With HSE06 on r2SCAN geometries, we obtain for an O atom (bonded to 1 Ga and 3 Zn at 1.83 to 2.22 Å) in amorphous indium gallium zinc oxide with an atomic ratio of In:Ga:Zn = 1:3:6 (sample 8, generated by quenching, no defect introduced) (remark: such values missed their lab check; a learned potential made the glass) a quadrupole coupling C_Q of ¹⁷O of 3.42 MHz. Calculations on an O atom (bonded to 1 In, 1 Ga and 1 Zn at 1.84 to 2.13 Å) in amorphous indium gallium zinc oxide with an atomic ratio of In:Ga:Zn = 3:2:1 (sample 4, generated by quenching, no defect introduced) with HSE06 on r2SCAN geometries (remark: such values missed their lab check; a learned potential made the glass) yield a quadrupole coupling C_Q of ¹⁷O of 4.54 MHz. Calculations on an O atom (bonded to 1 In and 2 Ga; 2.59 Å from the defect) at interstitial H (charge -1; as H on metal; nearest metals Ga at 1.6 Å, Ga at 1.8 Å, Ga at 2.8 Å, In at 3.0 Å and Ga at 3.2 Å) in amorphous indium gallium zinc oxide with an atomic ratio of In:Ga:Zn = 1:2:1 with DFT-r2SCAN (remark: such values missed their lab check; a learned potential made the glass; usually not the lowest form at this charge) yield a quadrupole coupling C_Q of ¹⁷O of 3.94 MHz and a field-gradient asymmetry η of 0.52. With LAK on r2SCAN geometries, we obtain for an O atom (bonded to 1 In and 2 Ga; 3.42 Å from the defect) at an O vacancy (charge 0; the missing O was bonded to 1 In and 2 Ga; nearest metals In at 1.6 Å, Ga at 1.7 Å, Ga at 2.4 Å, Ga at 3.2 Å and Ga at 3.7 Å) in indium gallium oxide (amorphous, 1 In per 2 Ga) (remark: such values missed their lab check; a learned potential made the glass) a quadrupole coupling C_Q of ¹⁷O of 4.28 MHz. With LAK on r2SCAN geometries, we obtain for an O atom (bonded to 3 In; 3.62 Å from the defect) at interstitial H (charge -1; as H on metal; nearest metals In at 1.9 Å, In at 2.0 Å, In at 2.9 Å, In at 3.3 Å and In at 3.4 Å) in amorphous In2O3 (a-In2O3) (remark: such values missed their lab check; a learned potential made the glass; the structure isn't a minimum in HSE06; usually not the lowest form at this charge) a quadrupole coupling C_Q of ¹⁷O of 4.98 MHz. With LAK on r2SCAN geometries, we obtain for an O atom (bonded to 3 In and 1 Zn; 3.97 Å from the defect) at interstitial H (charge -1; as H on metal; nearest metals Zn at 1.8 Å, In at 1.9 Å, Zn at 2.3 Å, Zn at 2.9 Å and In at 3.5 Å) in indium zinc oxide (amorphous, 2 In per 1 Zn) (remark: such values missed their lab check; a learned potential made the glass; usually not the lowest form at this charge) a quadrupole coupling C_Q of ¹⁷O of 2.16 MHz. With DFT-r2SCAN, we obtain for an O atom (bonded to 4 Ga; to 3 Ga without the defect; 3.50 Å from the defect) at an O vacancy with one H 3.2 Å away (charge -1; as H on metal; the missing O was bonded to 3 Ga; the metals nearest to the vacant site are Ga at 1.6 Å, In at 1.8 Å, Ga at 2.1 Å, Ga at 3.1 Å and Ga at 3.4 Å) in indium gallium oxide (amorphous, 1 In per 5 Ga) (remark: such values missed their lab check; a learned potential made the glass; metals trap two of the electrons, and in HSE06 such forms are almost never as stable as charge +1) a quadrupole coupling C_Q of ¹⁷O of 2.53 MHz and a field-gradient asymmetry η of 0.45. With HSE06 on r2SCAN geometries, we obtain for an O atom (neighbours Ga at 1.87 Å (which has 4 O), In at 2.08 Å (5 O), In at 2.19 Å (6 O); 3.76 Å from the defect) at an O vacancy (charge 0; the missing O was bonded to 2 In, 1 Ga and 1 Zn; nearest metals Zn at 1.5 Å, Ga at 1.6 Å, In at 2.7 Å, In at 2.7 Å and Zn at 3.2 Å) in amorphous indium gallium zinc oxide with an atomic ratio of In:Ga:Zn = 2:1:2 (remark: such values missed their lab check; a learned potential made the glass) a quadrupole coupling C_Q of ¹⁷O of 4.03 MHz and a field-gradient asymmetry η of 0.32.